Computed values

Crystal, Symmetry, Method, Lowest optical phonon at the zone centre (negative if imaginary) [cm⁻¹]
BaSrAg2Sb2, "P-3m1, #164", PET-MAD-S 1.6 (machine-learned potential), 50.86